DFT results

tetragonal ZrOS, +1% strain applied along the [110] axis
functional: PW91
directionally averaged hole effective mass (harmonic mean): 0.468 m_0

trigonal ordered Ga0.5Al0.5N (space group P3m1, #156), ε_biax = +3% in the (0001) plane
functional: PBE
remark: doubtful: it includes the strain energy of another functional's geometry
total energy per atom referenced to zero strain: 8.321 meV/atom

GeSi2 (space group P3m1), +2% uniaxial strain along [0001], other dimensions held
functional: HSE06@PBE
computed energy gap: 1.06 eV

CsFe2SiAs (space group I4mm), +0.5% biaxial strain in the (001) plane
functional: PBEsol
density of electronic states g(E) within roughly 0.2 eV on either side of the Fermi level: 0.889 states/eV per atom
spin polarization ratio near the Fermi energy: -69.10 %
maximum local spin moment: 1.330 μ_B
total energy per atom referenced to zero strain: 0.160 meV/atom
average in-plane stress (tensile positive): 0.287 GPa